Within r2SCAN+rVV10, polar orthorhombic (Pca21) ZrO2 with Ca on 3.12% of the cation sites and compensating vacancies on 1.56% of the O sites ((001) film at +2% biaxial strain, one quasi-random Zr31CaO63 cell) is found to have a mean Born effective charge of Ca of 2.54 e, a mean Born effective charge of Zr of 5.34 e and a mean Born effective charge of O of -2.67 e.

Ca-doped monoclinic HfO2 (P21/c) with Ca on 3.12% of cation sites and charge-compensating vacancies on 1.56% of O sites (clamped to the polar phase's (001) plane at -3% biaxial strain, in its own lowest orientation, one quasi-random Hf31CaO63 cell) was studied in r2SCAN+rVV10, where its mean Born effective charge of Ca equals 2.59 e, its mean Born effective charge of Hf equals 5.12 e and its mean Born effective charge of O equals -2.56 e.